InP (F-43m) with Mg replacing 1.56% of the In atoms (3.1×10²⁰ cm⁻³), periodic doping, neutral charge state, lattice vectors held at pristine r2SCAN+rVV10 values, SOC off | LAK on r2SCAN geometries (remark: the same calculation in HSE06 missed its lab check) | calculated E_g(charged) − E_g(neutral) for the undoped host with as many holes in jellium: 0.005 eV | increase in the absorption threshold energy on adding the same number of holes to the undoped host in jellium: 0.213 eV | optical effective mass of the undoped host with the same number of holes in a jellium background: 0.539 m_0 | unscreened plasmon energy of the undoped host at matched hole density in a homogeneous neutralizing background: 0.886 eV
R3m InGaZnO4 with 11.1% of the In atoms replaced by Ge (1.4×10²¹ cm⁻³), crystal with separate Ga and Zn layers, neutral dopants in a periodic supercell, undoped r2SCAN lattice parameters, without SOC | HSE06 on r2SCAN geometries (remark: this method missed its lab check) | calculated host band gap change from the same number of free electrons alone (jellium countercharge, no dopant atoms): -0.130 eV | increase in the optical gap ΔE_g,opt (undoped host, equal electron density in jellium): 1.257 eV | electron optical effective mass (undoped host, same electron concentration, jellium background): 0.443 m_0 | bare free-carrier plasmon energy of the impurity-free host with the same number of added electrons in jellium: 2.06 eV
Ta-substituted SnO2 (P42/mnm, 2.08% of the Sn sublattice, dopant concentration 5.7×10²⁰ cm⁻³), regularly spaced neutral dopants, constrained to the pristine r2SCAN cell, no SO coupling | TASK on r2SCAN geometries (remark: the same calculation in HSE06 missed its lab check) | calculated host band gap change from the same number of free electrons alone (jellium countercharge, no dopant atoms): -0.010 eV | increase in the optical gap ΔE_g,opt (undoped host, equal electron density in jellium): 0.949 eV | electron optical effective mass (undoped host, same electron concentration, jellium background): 0.357 m_0 | bare free-carrier plasmon energy of the impurity-free host with the same number of added electrons in jellium: 1.49 eV
C2/m β-Ga2O3 with 1.11% H substitution on the O sublattice (6.3×10²⁰ dopants/cm³), periodically repeated neutral dopants, site with 3 Ga neighbors (1 tetrahedrally coordinated), r2SCAN lattice constants of the pristine host, site symmetry m, no SOC | DFT-r2SCAN (remark: the same calculation in HSE06 missed its lab check; another form is close in energy, and other methods may prefer it) | calculated host band gap change from the same number of free electrons alone (jellium countercharge, no dopant atoms): -0.008 eV | increase in the optical gap ΔE_g,opt (undoped host, equal electron density in jellium): 0.840 eV | electron optical effective mass (undoped host, same electron concentration, jellium background): 0.389 m_0 | bare free-carrier plasmon energy of the impurity-free host with the same number of added electrons in jellium: 1.50 eV
R3m-structured InGaZnO4 with 7.7×10²⁰ Zr atoms per cubic centimeter in place of 6.25% of its In atoms, crystal with separate Ga and Zn layers, neutral dopants in a periodic supercell, undoped r2SCAN lattice parameters, without SOC | DFT-r2SCAN (remark: the same calculation in HSE06 missed its lab check) | calculated host band gap change from the same number of free electrons alone (jellium countercharge, no dopant atoms): -0.001 eV | increase in the optical gap ΔE_g,opt (undoped host, equal electron density in jellium): 1.007 eV | electron optical effective mass (undoped host, same electron concentration, jellium background): 0.390 m_0 | bare free-carrier plasmon energy of the impurity-free host with the same number of added electrons in jellium: 1.65 eV
In2O3 (cubic, Ia-3) with a substitutional Cl content of 9.5×10²⁰/cm³ (2.08% of O lattice sites), regularly spaced neutral dopants, constrained to the pristine r2SCAN cell, no SO coupling | TASK on r2SCAN geometries (remark: the same calculation in HSE06 missed its lab check) | calculated host band gap change from the same number of free electrons alone (jellium countercharge, no dopant atoms): -0.053 eV | increase in the optical gap ΔE_g,opt (undoped host, equal electron density in jellium): 1.084 eV | electron optical effective mass (undoped host, same electron concentration, jellium background): 0.395 m_0 | bare free-carrier plasmon energy of the impurity-free host with the same number of added electrons in jellium: 1.83 eV
0.781 at.% Al-substituted Ge (Fd-3m, impurity density 3.4×10²⁰ cm⁻³), periodic arrangement of neutral dopant atoms, undoped bulk r2SCAN cell dimensions, without spin-orbit coupling, E_CBM evaluated at L | LAK on r2SCAN geometries (remark: the same calculation in HSE06 missed its lab check) | calculated E_g(charged) − E_g(neutral) for the undoped host with as many holes in jellium: 0.002 eV | increase in the absorption threshold energy on adding the same number of holes to the undoped host in jellium: 0.408 eV | optical effective mass of the undoped host with the same number of holes in a jellium background: 0.279 m_0 | unscreened plasmon energy of the undoped host at matched hole density in a homogeneous neutralizing background: 1.30 eV
P63mc 4H-SiC with 6.25% Al occupancy of the Si sublattice (3.0×10²¹ cm⁻³), neutral impurity under periodic boundary conditions, hexagonal-layer site surrounded by 4 C, site-symmetry group 3m, cell held at the undoped r2SCAN lattice, without spin-orbit coupling | HSE06 on r2SCAN geometries (remark: this method missed its lab check; another form is close in energy, and other methods may prefer it) | calculated E_g(charged) − E_g(neutral) for the undoped host with as many holes in jellium: -0.040 eV | optical effective mass of the undoped host with the same number of holes in a jellium background: 1.03 m_0 | unscreened plasmon energy of the undoped host at matched hole density in a homogeneous neutralizing background: 2.02 eV
bismuth-doped 3C-SiC (F-43m) with [Bi_Si] = 7.6×10²⁰ cm⁻³ (1.56% of that sublattice), regularly spaced neutral dopants, constrained to the pristine r2SCAN cell, no SO coupling | TASK on r2SCAN geometries (remark: the same calculation in HSE06 missed its lab check) | calculated host band gap change from the same number of free electrons alone (jellium countercharge, no dopant atoms): -0.023 eV | electron optical effective mass (undoped host, same electron concentration, jellium background): 0.321 m_0 | bare free-carrier plasmon energy of the impurity-free host with the same number of added electrons in jellium: 1.80 eV
3C polytype of SiC (F-43m) with gallium substituting for 6.25% of the silicon at a dopant density of 3.0×10²¹ cm⁻³, regularly spaced neutral dopants, constrained to the pristine r2SCAN cell, no SO coupling | LAK on r2SCAN geometries (remark: the same calculation in HSE06 missed its lab check) | calculated E_g(charged) − E_g(neutral) for the undoped host with as many holes in jellium: 0.082 eV | optical effective mass of the undoped host with the same number of holes in a jellium background: 0.742 m_0 | unscreened plasmon energy of the undoped host at matched hole density in a homogeneous neutralizing background: 2.37 eV
In2O3 (cubic, Ia-3) with a substitutional Ti content of 9.5×10²⁰/cm³ (3.12% of In lattice sites), neutral dopant in a periodic supercell, site coordinated by 6 O, undoped r2SCAN lattice parameters, site symmetry 2, without SOC | DFT-r2SCAN (remark: the same calculation in HSE06 missed its lab check; another form is close in energy, and other methods may prefer it) | calculated host band gap change from the same number of free electrons alone (jellium countercharge, no dopant atoms): -0.020 eV | increase in the optical gap ΔE_g,opt (undoped host, equal electron density in jellium): 1.206 eV | electron optical effective mass (undoped host, same electron concentration, jellium background): 0.388 m_0 | bare free-carrier plasmon energy of the impurity-free host with the same number of added electrons in jellium: 1.84 eV
SiGe (F-43m) with In replacing 3.12% of the Ge atoms (7.3×10²⁰ cm⁻³), ordered alloy, periodic dopants in charge state q = 0, undoped lattice parameters from r2SCAN, w/o SOC | HSE06 on r2SCAN geometries (remark: this method missed its lab check) | calculated E_g(charged) − E_g(neutral) for the undoped host with as many holes in jellium: -0.006 eV | optical effective mass of the undoped host with the same number of holes in a jellium background: 0.321 m_0 | unscreened plasmon energy of the undoped host at matched hole density in a homogeneous neutralizing background: 1.77 eV
InGaZnO4 (R3m) with Lu on 6.25% of the Zn sites (7.7×10²⁰ cm⁻³), crystal with Ga and Zn in separate layers, periodic array of neutral dopants, at the undoped r2SCAN lattice, no spin-orbit coupling | LAK on r2SCAN geometries (remark: the same calculation in HSE06 missed its lab check) | calculated host band gap change from the same number of free electrons alone (jellium countercharge, no dopant atoms): 0.010 eV | increase in the optical gap ΔE_g,opt (undoped host, equal electron density in jellium): 0.990 eV | electron optical effective mass (undoped host, same electron concentration, jellium background): 0.393 m_0 | bare free-carrier plasmon energy of the impurity-free host with the same number of added electrons in jellium: 1.64 eV
0.463 at.% As-substituted Si (Fd-3m, impurity density 2.3×10²⁰ cm⁻³), regularly spaced neutral dopants, constrained to the pristine r2SCAN cell, no SO coupling | TASK on r2SCAN geometries (remark: the same calculation in HSE06 missed its lab check) | calculated host band gap change from the same number of free electrons alone (jellium countercharge, no dopant atoms): -0.005 eV | electron optical effective mass (undoped host, same electron concentration, jellium background): 0.294 m_0 | bare free-carrier plasmon energy of the impurity-free host with the same number of added electrons in jellium: 1.04 eV
GaAs (F-43m) with Ge on 3.12% of the Ga sites (6.9×10²⁰ cm⁻³), periodic array of neutral dopants, at the undoped r2SCAN lattice, no spin-orbit coupling | HSE06 on r2SCAN geometries (remark: this method missed its lab check) | calculated host band gap change from the same number of free electrons alone (jellium countercharge, no dopant atoms): -0.016 eV
InP (F-43m) with Cd replacing 1.56% of the In atoms (3.1×10²⁰ cm⁻³), periodic doping, neutral charge state, lattice vectors held at pristine r2SCAN+rVV10 values, SOC off | LAK on r2SCAN geometries (remark: the same calculation in HSE06 missed its lab check) | calculated E_g(charged) − E_g(neutral) for the undoped host with as many holes in jellium: 0.005 eV | increase in the absorption threshold energy on adding the same number of holes to the undoped host in jellium: 0.213 eV | optical effective mass of the undoped host with the same number of holes in a jellium background: 0.539 m_0 | unscreened plasmon energy of the undoped host at matched hole density in a homogeneous neutralizing background: 0.886 eV
2H-MoSe2 (space group P63/mmc) with Ta replacing 3.12% of the Mo atoms (5.0×10²⁰ cm⁻³), bulk layered material, ordered neutral dopants, lattice constants fixed at pristine r2SCAN+rVV10 values, SOC neglected | r2SCAN on r2SCAN+rVV10 geometries (remark: the same calculation in HSE06 missed its lab check) | calculated E_g(charged) − E_g(neutral) for the undoped host with as many holes in jellium: 0.007 eV
3C-SiC (F-43m) with P on 3.7% of the Si sites (1.8×10²¹ cm⁻³), periodic array of neutral dopants, at the undoped r2SCAN lattice, no spin-orbit coupling | DFT-r2SCAN (remark: the same calculation in HSE06 missed its lab check) | calculated host band gap change from the same number of free electrons alone (jellium countercharge, no dopant atoms): -0.016 eV | electron optical effective mass (undoped host, same electron concentration, jellium background): 0.380 m_0 | bare free-carrier plasmon energy of the impurity-free host with the same number of added electrons in jellium: 2.55 eV
InAs (F-43m) with Be replacing 3.7% of the In atoms (6.6×10²⁰ cm⁻³), periodic doping, neutral charge state, lattice vectors held at pristine r2SCAN+rVV10 values, SOC off | TASK on r2SCAN geometries (remark: the same calculation in HSE06 missed its lab check) | calculated E_g(charged) − E_g(neutral) for the undoped host with as many holes in jellium: 0.014 eV | increase in the absorption threshold energy on adding the same number of holes to the undoped host in jellium: 0.416 eV | optical effective mass of the undoped host with the same number of holes in a jellium background: 0.467 m_0 | unscreened plasmon energy of the undoped host at matched hole density in a homogeneous neutralizing background: 1.39 eV
SiGe (F-43m) with Sb replacing 3.7% of the Si atoms (8.7×10²⁰ cm⁻³), ordered alloy, periodic dopants in charge state q = 0, undoped lattice parameters from r2SCAN, w/o SOC | DFT-r2SCAN (remark: the same calculation in HSE06 missed its lab check) | calculated host band gap change from the same number of free electrons alone (jellium countercharge, no dopant atoms): -0.010 eV | electron optical effective mass (undoped host, same electron concentration, jellium background): 0.376 m_0 | bare free-carrier plasmon energy of the impurity-free host with the same number of added electrons in jellium: 1.78 eV
SiGe (F-43m) with Sb replacing 3.12% of the Si atoms (7.3×10²⁰ cm⁻³), ordered alloy, periodic dopants in charge state q = 0, undoped lattice parameters from r2SCAN, w/o SOC | DFT-r2SCAN (remark: the same calculation in HSE06 missed its lab check) | calculated host band gap change from the same number of free electrons alone (jellium countercharge, no dopant atoms): -0.008 eV | electron optical effective mass (undoped host, same electron concentration, jellium background): 0.369 m_0 | bare free-carrier plasmon energy of the impurity-free host with the same number of added electrons in jellium: 1.65 eV
arsenic-doped 3C-SiC (F-43m) with [As_C] = 7.6×10²⁰ cm⁻³ (1.56% of that sublattice), regularly spaced neutral dopants, constrained to the pristine r2SCAN cell, no SO coupling | LAK on r2SCAN geometries (remark: the same calculation in HSE06 missed its lab check) | calculated host band gap change from the same number of free electrons alone (jellium countercharge, no dopant atoms): -0.025 eV | electron optical effective mass (undoped host, same electron concentration, jellium background): 0.350 m_0 | bare free-carrier plasmon energy of the impurity-free host with the same number of added electrons in jellium: 1.72 eV
2H-MoS2 (space group P63/mmc) with Nb replacing 4.17% of the Mo atoms (7.7×10²⁰ cm⁻³), bulk layered material, ordered neutral dopants, lattice constants fixed at pristine r2SCAN+rVV10 values, SOC neglected | HSE06 on r2SCAN+rVV10 geometries (remark: this method missed its lab check) | calculated E_g(charged) − E_g(neutral) for the undoped host with as many holes in jellium: -0.056 eV | optical effective mass of the undoped host with the same number of holes in a jellium background: 0.774 m_0 | unscreened plasmon energy of the undoped host at matched hole density in a homogeneous neutralizing background: 1.17 eV
GaAs (F-43m) with Si replacing 1.56% of the As atoms (3.4×10²⁰ cm⁻³), regularly spaced neutral dopants, constrained to the pristine r2SCAN cell, no SO coupling | LAK on r2SCAN geometries (remark: the same calculation in HSE06 missed its lab check) | calculated E_g(charged) − E_g(neutral) for the undoped host with as many holes in jellium: 0.000 eV | increase in the absorption threshold energy on adding the same number of holes to the undoped host in jellium: 0.281 eV | optical effective mass of the undoped host with the same number of holes in a jellium background: 0.411 m_0 | unscreened plasmon energy of the undoped host at matched hole density in a homogeneous neutralizing background: 1.07 eV
ZnO (P63mc) with Ga on 2.08% of the Zn sites (8.8×10²⁰ cm⁻³), periodic array of neutral dopants, at the undoped r2SCAN lattice, no spin-orbit coupling | HSE06 on r2SCAN geometries (remark: this method missed its lab check) | calculated host band gap change from the same number of free electrons alone (jellium countercharge, no dopant atoms): -0.105 eV | increase in the optical gap ΔE_g,opt (undoped host, equal electron density in jellium): 1.056 eV | electron optical effective mass (undoped host, same electron concentration, jellium background): 0.411 m_0 | bare free-carrier plasmon energy of the impurity-free host with the same number of added electrons in jellium: 1.72 eV
0.781 at.% As-substituted Si (Fd-3m, impurity density 3.9×10²⁰ cm⁻³), regularly spaced neutral dopants, constrained to the pristine r2SCAN cell, no SO coupling | TASK on r2SCAN geometries (remark: the same calculation in HSE06 missed its lab check) | calculated host band gap change from the same number of free electrons alone (jellium countercharge, no dopant atoms): -0.009 eV | electron optical effective mass (undoped host, same electron concentration, jellium background): 0.317 m_0 | bare free-carrier plasmon energy of the impurity-free host with the same number of added electrons in jellium: 1.30 eV
GaAs (F-43m) with Be replacing 3.7% of the Ga atoms (8.1×10²⁰ cm⁻³), regularly spaced neutral dopants, constrained to the pristine r2SCAN cell, no SO coupling | TASK on r2SCAN geometries (remark: the same calculation in HSE06 missed its lab check) | calculated E_g(charged) − E_g(neutral) for the undoped host with as many holes in jellium: 0.009 eV | increase in the absorption threshold energy on adding the same number of holes to the undoped host in jellium: 0.473 eV | optical effective mass of the undoped host with the same number of holes in a jellium background: 0.406 m_0 | unscreened plasmon energy of the undoped host at matched hole density in a homogeneous neutralizing background: 1.66 eV
SiGe (F-43m) with B replacing 1.56% of the Ge atoms (3.7×10²⁰ cm⁻³), ordered alloy, periodic dopants in charge state q = 0, undoped lattice parameters from r2SCAN, w/o SOC | LAK on r2SCAN geometries (remark: the same calculation in HSE06 missed its lab check) | calculated E_g(charged) − E_g(neutral) for the undoped host with as many holes in jellium: 0.007 eV | optical effective mass of the undoped host with the same number of holes in a jellium background: 0.314 m_0 | unscreened plasmon energy of the undoped host at matched hole density in a homogeneous neutralizing background: 1.27 eV
1.56 at.% Al-substituted Ge (Fd-3m, impurity density 6.8×10²⁰ cm⁻³), periodic arrangement of neutral dopant atoms, undoped bulk r2SCAN cell dimensions, without spin-orbit coupling, E_CBM evaluated at L | LAK on r2SCAN geometries (remark: the same calculation in HSE06 missed its lab check) | calculated E_g(charged) − E_g(neutral) for the undoped host with as many holes in jellium: 0.003 eV | increase in the absorption threshold energy on adding the same number of holes to the undoped host in jellium: 0.592 eV | optical effective mass of the undoped host with the same number of holes in a jellium background: 0.297 m_0 | unscreened plasmon energy of the undoped host at matched hole density in a homogeneous neutralizing background: 1.78 eV
In-doped Si3Ge (P-4m2, 1.04% of Si sites substituted, 3.8×10²⁰ cm⁻³), ordered alloy, periodic array of neutral dopants, site beside 2 Si and 2 Ge, at the undoped r2SCAN lattice, site symmetry mm2, no spin-orbit coupling | TASK on r2SCAN geometries (remark: the same calculation in HSE06 missed its lab check; another form is close in energy, and other methods may prefer it) | calculated E_g(charged) − E_g(neutral) for the undoped host with as many holes in jellium: 0.008 eV | optical effective mass of the undoped host with the same number of holes in a jellium background: 0.295 m_0 | unscreened plasmon energy of the undoped host at matched hole density in a homogeneous neutralizing background: 1.33 eV
4H-SiC:P (P63mc, 1.56% of C sites, [P] = 7.6×10²⁰ cm⁻³), neutral impurity under periodic boundary conditions, hexagonal-layer site surrounded by 4 Si, site-symmetry group 3m, cell held at the undoped r2SCAN lattice, without spin-orbit coupling | DFT-r2SCAN (remark: the same calculation in HSE06 missed its lab check; another form is close in energy, and other methods may prefer it) | calculated host band gap change from the same number of free electrons alone (jellium countercharge, no dopant atoms): -0.006 eV | electron optical effective mass (undoped host, same electron concentration, jellium background): 0.420 m_0 | bare free-carrier plasmon energy of the impurity-free host with the same number of added electrons in jellium: 1.58 eV
β-Ga2O3 (C2/m) with Hf on 2.5% of the Ga sites (9.5×10²⁰ cm⁻³), periodic array of neutral dopants, site beside 6 O, at the undoped r2SCAN lattice, no spin-orbit coupling | LAK on r2SCAN geometries (remark: the same calculation in HSE06 missed its lab check) | calculated host band gap change from the same number of free electrons alone (jellium countercharge, no dopant atoms): -0.005 eV | increase in the optical gap ΔE_g,opt (undoped host, equal electron density in jellium): 1.024 eV | electron optical effective mass (undoped host, same electron concentration, jellium background): 0.427 m_0 | bare free-carrier plasmon energy of the impurity-free host with the same number of added electrons in jellium: 1.75 eV